Q: What does HSE06 give for Ca on Al's site next to Ge on Al's site in alpha-Al2O3 [R-3c] (charge -1, spin 1/2, about C3 symmetry, nucleus: Ca with 6 O at 2.07 to 2.29 Å, part of the defect, 2.88 Å from the atom with the most spin) (remark: this charge is never the stable one)?
A: The quadrupole coupling eQVzz/h of ⁴³Ca is -5.14 MHz, the field-gradient asymmetry η is 0.00, the net spin on the atom (in its Voronoi cell) is -0.001 electrons and the net d spin on the atom (in its PAW sphere) is -0.001 electrons.

Q: What does r2SCAN on HSE06 geometries give for substitutional Ca on the Al site next to substitutional Ca on the Al site in w-aluminum nitride (charge +1, spin 3/2, about C1 symmetry, nucleus: Ca with 5 N at 2.17 to 2.89 Å, part of the defect, 2.22 Å from the atom with the most spin) (remark: the ground state is unsure)?
A: The quadrupole coupling eQVzz/h of ⁴³Ca is -2.68 MHz and the net spin on the atom (in its Voronoi cell) is 0.082 electrons.